First-principles data

Task: estimate the r²SCAN result for an O atom (bonded to 1 In, 1 Ga and 1 Zn; to 2 In and 1 Zn without the defect; 1.66 Å from the defect) at an O vacancy (charge +2; the missing O was bonded to 1 In, 1 Ga and 1 Zn; nearest metals Ga at 2.1 Å, In at 2.4 Å, Zn at 2.4 Å, Zn at 2.8 Å and In at 3.2 Å) in amorphous InGaZnO4 of low density (5.24 g/cm³) (remark: such values missed their lab check; a learned potential made the glass).
Answer: ¹⁷O QCC (C_Q) 4.47 MHz and quadrupolar asymmetry 0.27